Relaxed structures from a DFT study of the reaction NiCp(NO)* → Ni(cyclo[CCHCHCHCH])(NO)* + H* on Ni/Si-terminated NiSi(111) precovered with 4.3 I per nm²

They can include metastable forms and reference structures, such as a clean host or a free molecule. Learned potentials proposed many of the starting structures, and made any amorphous part.

A slab (I5Ni42Si48), relaxed in rev-vdW-DF2 with the first 51 atoms held:
95
Lattice="12.2077 0 0 -3.6401 9.4845 0 0 0 27.5" pbc="T T F"
Si 10.925 0.632 6
Si 5.643 3.794 6
Si 0.36 6.955 6
Ni 10.224 2.833 6.214
Ni 4.942 5.995 6.214
Ni -0.341 9.156 6.214
Si 5.426 0.475 6.349
Si 0.144 3.637 6.349
Si 7.069 6.798 6.349
Si 1.746 1.488 6.425
Si 8.671 4.65 6.425
Si 3.389 7.811 6.425
Ni 3.874 2.291 6.56
Ni -1.409 5.453 6.56
Ni 5.516 8.614 6.56
Si 8.455 1.331 6.774
Si 3.172 4.492 6.774
Si -2.11 7.654 6.774
Ni 6.365 2.25 7.511
Ni 1.083 5.412 7.511
Ni 8.008 8.573 7.511
Ni -0.119 1.743 7.78
Ni 6.806 4.905 7.78
Ni 1.523 8.066 7.78
Si 9.998 2.662 8.517
Si 4.716 5.824 8.517
Si -0.567 8.985 8.517
Ni 2.372 1.702 8.731
Ni 9.297 4.863 8.731
Ni 4.015 8.025 8.731
Si 6.102 0.357 8.942
Si 4.499 2.505 8.866
Si 0.82 3.518 8.942
Si -0.783 5.667 8.866
Si 7.745 6.68 8.942
Si 6.142 8.828 8.866
Ni 8.229 1.16 9.077
Ni 2.947 4.321 9.077
Ni -2.336 7.483 9.077
Si 0.603 0.2 9.291
Si 7.528 3.361 9.291
Si 2.246 6.522 9.291
Ni 10.721 1.119 10.028
Ni 5.438 4.28 10.028
Ni 0.156 7.441 10.028
Ni 4.236 0.612 10.296
Ni -1.046 3.773 10.296
Ni 5.879 6.934 10.296
Si 2.147 1.531 11.033
Si 9.072 4.692 11.033
Si 3.789 7.854 11.033
Ni 1.43 3.726 11.215
Ni 8.398 6.899 11.197
Ni 6.691 0.573 11.277
Si 8.846 1.365 11.397
Si 5.172 2.395 11.411
Si 3.564 4.521 11.39
Si -1.69 7.75 11.386
Si -0.126 5.55 11.467
Si 6.813 8.691 11.465
Ni 0.379 0.014 11.586
Ni 7.317 3.21 11.606
Ni 2.004 6.329 11.568
Si -0.323 2.22 11.797
Si 6.629 5.413 11.809
Si 1.269 8.543 11.818
Ni 4.513 6.303 12.513
Ni 9.738 3.146 12.605
Ni 2.755 0.022 12.756
Ni 3.294 2.633 12.789
Ni -2.018 5.801 12.835
Ni 4.9 8.937 12.81
Si 8.191 6.745 13.545
Ni 5.721 2.529 13.607
Si 1.293 3.453 13.591
Si 6.517 0.291 13.652
Ni 0.47 5.712 13.703
Ni 7.314 8.887 13.71
Si 2.645 6.45 13.849
Si -1.171 7.571 13.946
Si 9.487 1.2 13.99
Ni -0.5 1.89 13.996
Si 7.847 3.004 14.014
Si 4.18 4.392 13.992
Ni 6.379 5.089 14.027
Ni 1.121 8.229 14.04
Si -1.094 4.148 14.147
Si 5.777 7.301 14.247
Si 4.158 1.038 14.294
Si -2.808 9.463 14.315
I 7.63 4.486 16.226
I 0.279 7.087 16.249
I -0.972 3.115 16.489
I 3.945 1.733 16.698
I -3.077 9.067 16.867
